LaCu2Ga3 [P6/mmm], Hg substituting for Ga, 1 in 18 by PBEsol → N(E) within ~0.4 eV of E_F 0.328 states/eV per atom
C15 Cr2Nb [Fd-3m], Ga_Nb center, 1 out of 8 by PBEsol → N(E) within ~0.4 eV of E_F 0.902 states/eV per atom
CaIr2Sn2 [Cmme] by r²SCAN+SOC → N(E) within ~0.4 eV of E_F 0.451 states/eV per atom
Ti2W2CoPt3Si8 [C2/m] by PBEsol → N(E) within ~0.4 eV of E_F 0.465 states/eV per atom
VCo3 [Pm-3m], Pd substituting for Co, 1 in 24 by PBEsol → N(E) within ~0.4 eV of E_F 0.994 states/eV per atom
ordered PdIn0.75Al0.25 [R3] by r2SCAN → N(E) within ~0.4 eV of E_F 0.283 states/eV per atom
YNi4Ga6 [P-6m2], neutral Ni-on-Ga antisite (12-fold site), 33-atom cell by r2SCAN → N(E) within ~0.4 eV of E_F 0.416 states/eV per atom
C6Nb3Si2W [P3m1] by HSE06 → N(E) within ~0.4 eV of E_F 0.316 states/eV per atom
Y5Si3 [P63/mcm], Sn substituting for Si, 1 in 12 by r²SCAN+SOC → N(E) within ~0.4 eV of E_F 0.564 states/eV per atom
Ca3Ag2Ga [P4/mmm], La substituting for Ca (next to 8 Ag), 16.7% La by r²SCAN+SOC → N(E) within ~0.4 eV of E_F 0.606 states/eV per atom
Pd5Pt3W [Imm2] by r2SCAN → N(E) within ~0.4 eV of E_F 0.798 states/eV per atom, formation energy referenced to the I4/mmm phases of WPt8 and WPd8 -28.78 meV atom⁻¹
MoS8TiV2 [Pmm2] by r²SCAN+rVV10 → N(E) within ~0.4 eV of E_F 0.382 states/eV per atom, spin polarization near E_F 22.69 %, maximum atom-resolved spin moment 0.886 μ_B
In2OY4 [P21/m] by r2SCAN → N(E) within ~0.4 eV of E_F 0.530 states/eV per atom
La8AsP3Te4 [R-3m], neutral La vacancy (next to 3 P and 3 Te), 32-atom cell by optPBE-vdW → N(E) within ~0.4 eV of E_F 0.395 states/eV per atom
SrPt2Zn3 [P6/mmm], neutral Sr interstitial, 36-atom cell by r²SCAN+D3(BJ) → N(E) within ~0.4 eV of E_F 0.387 states/eV per atom
NbPt12Zn3 [P4/mmm] by N12 → N(E) within ~0.4 eV of E_F 0.689 states/eV per atom
Mg3Pd4Y [P4/mmm], neutral Vac_Pd center, calculated in a cell of 32 atoms by HSE06 → N(E) within ~0.4 eV of E_F 0.316 states/eV per atom
half-Heusler BiPdYb, neutral Yb_i center, calculated in a cell of 24 atoms by HSE06 (remark: doubtful) → N(E) within ~0.4 eV of E_F 0.727 states/eV per atom
ordered Hf0.5Zr0.5Zn2 [F-43m] by r²SCAN+SOC → N(E) within ~0.4 eV of E_F 0.915 states/eV per atom
Ba2O6RuTi [Cmmm], La_Ba center, 1 out of 6 by EV93 → N(E) within ~0.4 eV of E_F 0.260 states/eV per atom, spin polarization near E_F -44.49 %, net μ_spin per cell 4.983 μ_B, maximum atom-resolved spin moment 1.212 μ_B
A15 PtTi3 by rVV10 → N(E) within ~0.4 eV of E_F 1.258 states/eV per atom
Al4Mn3 [I4/mmm], neutral Vac_Mn center (8-fold site), calculated in a cell of 35 atoms by r2SCAN (remark: doubtful) → N(E) within ~0.4 eV of E_F 0.557 states/eV per atom, spin polarization near E_F 31.52 %, net μ_spin per cell 1.111 μ_B, maximum atom-resolved spin moment 2.618 μ_B
Nb2W2S5Te3 [Cm], Br substituting for S (site 2 of 5), 1 in 10 by rVV10 (remark: doubtful: the cells may differ in a second way, such as a distortion that only some of them made, so their differences needn't come from the stated change) → N(E) within ~0.4 eV of E_F 0.400 states/eV per atom
Ga4PtSr2Zn3 [P-4m2] by r²SCAN+SOC → N(E) within ~0.4 eV of E_F 0.413 states/eV per atom